DFT results

- tetragonal Rb₃CsCl₂Br₂ (space group I4/mmm): PBE+D3 ΔHf -2.05 eV per atom